First-principles data

monoclinic GaTe [C2/m], sheet, 2 layers / SevenNet-l3i5+D3(BJ) (machine-learned potential) / cleavage energy Ecl: 0.33 J/m2
AlGaSbAs [P3m1] / HSE06@PBE / calculated energy gap: 0.90 eV
Al₂Cu₃Fe₃ [R3̄m], Co_Fe (next to 6 Al, 6 Cu and 2 Fe), Co doping level: 16.7% / GGA-PBEsol / unit-cell parameter a: 4.067 Å / length of lattice vector c: 19.68 Å / mean dopant–neighbour distance over the 14 closest atoms: 2.636 Å / volume change per atom: -0.641 %
Hf2ZrSnO8 [Pm] / GGA-PBEsol / enthalpy of formation: -3.22 eV per atom